Simulation summary

With HSE06 on r²SCAN geometries, we obtain for an O atom (bonded to 1 In, 1 Ga and 1 Zn at 1.84 to 2.32 Å) in amorphous In-Ga-Zn oxide (In:Ga:Zn = 3:1:2) (defect-free, quenched sample 4) (remark: such values missed their lab check; a learned potential made the glass) a quadrupole coupling C_Q of ¹⁷O of -3.59 MHz.
With r²SCAN with HSE06 band edges, we obtain for interstitial Zn in tetragonal PbTiO3 in P4mm (with the pure elements as reservoirs) (remark: a lower state may be missing; not checked against measurements) a formation energy with Fermi level in mid gap of 1.07 eV and a most stable charge with Fermi level in mid gap of 2 e.
Calculations on B2 AuLu (r2SCAN structure) with HSE06 + Boltzmann transport with a constant mean free path (remark: not checked against measurements) yield a transverse orbital magnetoresistance Δρ/ρ (averaged over three axes, with field times mean free path at 100 T nm) of 0.88 %, a transverse orbital magnetoresistance Δρ/ρ (averaged over three axes, with field times mean free path at 1000 T nm) of 22 %, a longitudinal orbital magnetoresistance Δρ/ρ (averaged over three axes, with field times mean free path at 100 T nm) of 0.25 % and a longitudinal orbital magnetoresistance Δρ/ρ (averaged over three axes, with field times mean free path at 1000 T nm) of 5.9 %.
Calculations on the reaction Rh(cod)(Cp)* → Rh(cod)* + (Cp)* on Rh(111) precovered with 3.8 NH per nm² (1.57 nm² cell, cod: 1,5-cyclooctadiene) with RPBE//rev-vdW-DF2 (remark: any barrier to entering the layer is left out; only an estimate, as no saddle converged) yield an energy of the transition state relative to the gas-phase reactant of 1.42 eV.
Calculations on an In atom (bonded to 5 O; to 6 O without the defect; 3.92 Å from the defect) at interstitial H (charge -1; as a hydroxyl; nearest metals Zn at 2.4 Å, In at 2.5 Å, In at 2.6 Å, In at 2.9 Å and In at 3.1 Å) in amorphous mixed oxide of indium, gallium and zinc in the atomic proportions 5:1:3 with HSE06 on r²SCAN geometries (remark: such values missed their lab check, which had only other elements; a learned potential made the glass; it may ionize in a larger cell; metals trap two of the electrons, and in HSE06 such forms are almost never as stable as charge +1; includes a lasting rearrangement of the glass) yield a quadrupole coupling C_Q of ¹¹⁵In of 178 MHz.
With r2SCAN, we obtain for a B-for-Si substitution in cubic NiSi<sub>2</sub> in Fm-3m, No. 225 (remark: not checked against measurements) an isotropic principal value of the elastic dipole (positive if it expands the crystal) of -8.4 eV.
With r2SCAN, we obtain for an In atom (bonded to 5 O; 2.83 Å from the defect) at an O vacancy (charge +2; the missing O was bonded to 4 In; nearest metals In at 2.3 Å, In at 2.4 Å, In at 2.4 Å, In at 2.8 Å and In at 3.4 Å) in amorphous mixed oxide of indium, gallium and zinc in the atomic proportions 10:1:1 (remark: such values missed their lab check, which had only other elements; a learned potential made the glass) a quadrupole coupling C_Q of ¹¹⁵In of -419 MHz and a field-gradient asymmetry η of 0.50.
With PBEsol, we obtain for the Σ49 (853)[-111] symmetric tilt grain boundary in fcc Ir (remark: not checked against measurements) a work of separation of 4.84 J/m².
With r²SCAN+rVV10, we obtain for the etch step (*O)2SiF2 + H(g) → (*O)SiHF2 + *O• (H• breaking the Si-O back bond, from the Si side; once the site has reacted with 1 HF) on hydroxylated α-cristobalite SiO<sub>2</sub>(101) with 4.9 single silanols per nm² (1.63 nm² cell) (remark: not checked against measurements) an adsorption energy before reaction (negative if bound) of -0.08 eV and a reaction energy (from the separated reactants to the product) of 1.73 eV.
Calculations on SiH2Cl2 adsorbed on Mo(111) with detailed balance with unit sticking on optB88-vdW//rev-vdW-DF2 (remark: the same calculation in rev-vdW-DF2 missed its lab check on binding energies; some starts fell apart, so it may be short-lived) yield a log10 of the desorption rate constant in s⁻¹ (200 °C) of -4.3, a log10 of the desorption rate constant in s⁻¹ (300 °C) of -0.7 and a log10 of the desorption rate constant in s⁻¹ (400 °C) of 1.8.
With HSE06 at r²SCAN's lattice, we obtain for a defect pair of a Zn-for-In substitution and a N-for-O substitution in cubic In<sub>2</sub>O<sub>3</sub> (charge +1, C1 symmetry, local vibrational mode: the only one, mainly a stretch of O-N) (remark: its lab check passed, but had no case like this) a harmonic wavenumber of 1099 cm-1.
With PBE0-D3(BJ)//ωB97X-D3(BJ), we obtain for gaseous W(CO)5(NH3) (name: amminepentacarbonyltungsten) (remark: not checked against measurements) a vertical ionization energy of 7.69 eV, an adiabatic ionization energy of 7.58 eV, a vertical electron affinity of 0.81 eV, an adiabatic electron affinity of 0.97 eV and an anion vertical detachment energy of 1.05 eV.